DFT results

F9K3Mg2Ni (#164) was studied in r2SCAN+U, where its electron effective mass for density of states calculations equals 21 mₑ, its effective density of states for electrons at T = 300 K equals 2.3e+21 cm^-3, its energy difference from the first conduction band to the next with the same spin equals 0.00 eV, its effective mass of a hole (m*h) equals 27 mₑ, its m*_DOS,h equals 22 mₑ and its effective DOS Nv (T = 300 K) equals 2.6e+21 cm^-3.
Cu3La8O16 (#1) was studied in DFT (r2SCAN), where its electron effective mass for density of states calculations equals 4.1 mₑ, its effective density of states for electrons at T = 300 K equals 2.1e+20 cm^-3, its energy difference from the first conduction band to the next with the same spin equals 0.09 eV, its effective mass of a hole (m*h) equals 4.8 mₑ, its m*_DOS,h equals 3.8 mₑ and its effective DOS Nv (T = 300 K) equals 1.9e+20 cm^-3.
Within r2SCAN+rVV10, As2Ba4S (#122) is found to have an electron effective mass for density of states calculations of 0.99 mₑ, an effective density of states for electrons at T = 300 K of 2.5e+19 cm^-3, an energy offset of the second conduction band from the first of 0.00 eV, an effective mass of a hole (m*h) of 0.98 mₑ, a m*_DOS,h of 2.7 mₑ and an effective DOS Nv (T = 300 K) of 1.1e+20 cm^-3.
Within DFT (r2SCAN), LaOPZn (#129) is found to have an electron effective mass for density of states calculations of 0.35 mₑ, an effective density of states for electrons at T = 300 K of 5.1e+18 cm^-3, an energy offset of the second conduction band from the first of 0.74 eV, an effective mass of a hole (m*h) of 0.53 mₑ, a m*_DOS,h of 1.7 mₑ and an effective DOS Nv (T = 300 K) of 5.6e+19 cm^-3.
KSTeY (#160) was studied in r2SCAN+rVV10, where its electron effective mass for density of states calculations equals 1.5 mₑ, its effective density of states for electrons at T = 300 K equals 4.6e+19 cm^-3, its energy offset of the second conduction band from the first equals 2.03 eV, its effective mass of a hole (m*h) equals 0.66 mₑ, its m*_DOS,h equals 1.4 mₑ and its effective DOS Nv (T = 300 K) equals 4.1e+19 cm^-3.
Mg6SiO8 (Fm-3m) was studied in DFT (r2SCAN), where its electron effective mass for density of states calculations equals 0.40 mₑ, its effective density of states for electrons at T = 300 K equals 6.2e+18 cm^-3, its energy offset of the second conduction band from the first equals 3.33 eV, its effective mass of a hole (m*h) equals 3.6 mₑ, its m*_DOS,h equals 14 mₑ and its effective DOS Nv (T = 300 K) equals 1.3e+21 cm^-3.
Li5O5Ta (#12) was studied in DFT (r2SCAN), where its electron effective mass for density of states calculations equals 2.1 mₑ, its effective density of states for electrons at T = 300 K equals 7.8e+19 cm^-3, its energy offset of the second conduction band from the first equals 0.04 eV, its effective mass of a hole (m*h) equals 2.0 mₑ, its m*_DOS,h equals 6.4 mₑ and its effective DOS Nv (T = 300 K) equals 4e+20 cm^-3.
Br2Lu2O5Sr3 (#139) was studied in DFT (r2SCAN), where its electron effective mass for density of states calculations equals 0.42 mₑ, its effective density of states for electrons at T = 300 K equals 6.8e+18 cm^-3, its energy offset of the second conduction band from the first equals 0.39 eV, its effective mass of a hole (m*h) equals 1.7 mₑ, its m*_DOS,h equals 4.5 mₑ and its effective DOS Nv (T = 300 K) equals 2.4e+20 cm^-3.